Computed values

zinc-blende SiC, substitutional silver on the silicon site, 3C polytype, charge -2, spin 1/2, about C3v symmetry, nucleus: Ag with 4 C at 2.15 to 2.16 Å, part of the defect, 2.16 Å from the atom with the most spin / r2SCAN on HSE06 geometries (remark: transition-metal guests' couplings missed their lab check; the orbital term is left out, and may be large) / axial component b of the ¹⁰⁷Ag hyperfine tensor (A$_{∥}$ = A$_{iso}$ + 2b) -21.5 MHz